Computed values

We ran PBEsol ΔSCF on r2SCAN+rVV10 geometries on a surface Al atom (bonded to 6 Ni and 4 Al, and to O of the adsorbate; 0.1 Å above the adsorbate-free surface's top heavy atom; one of 2 alike) beside adsorbed atomic O on clean (110) surface of NiAl (adsorption density 1.08 nm⁻²) (remark: its lab check passed, but had no case like this; its calibration, in a metal, may not carry over) and found that its core-level Al 2p3/2 binding energy (from the Fermi level, calibrated to one measured line) is 72.76 eV.
When a surface Al atom (bonded to 9 Al, and to Cl and Mo of the adsorbate; 0.1 Å above the adsorbate-free surface's top heavy atom) beside the adsorbed product of the step MoOCl4 → MoOCl3* + Cl* on bare Al(111) (coverage 0.91 per nm²) is calculated with r2SCAN ΔSCF on r2SCAN+rVV10 geometries (remark: its lab check passed, but had no case like this; the product may have lower forms), the core-level Al 2p3/2 binding energy (from the Fermi level, calibrated to one measured line) is 72.81 eV, the core-level Al 2p3/2 binding-energy shift (relative to the substrate's own line) is 0.16 eV, the initial-state part of the Al 2p3/2 shift (relative to the substrate's own line) is 0.18 eV and the final-state (screening) part of the Al 2p3/2 shift (relative to the substrate's own line) is -0.02 eV.